Calculated properties

crystal  space group  system  theory  electronic density of states near the Fermi level (within about 0.4 eV) [states/eV per atom]  spin polarization near EF [%]  cell spin magnetic moment [μ_B]  maximum atom-resolved spin moment [μ_B]
tetragonal cobalt(II,III) sulfide  I4_1/amd  neutral S-site vacancy, cell size N_atoms = 28  DFT (r2SCAN)  0.527  -19.35  5.817  1.661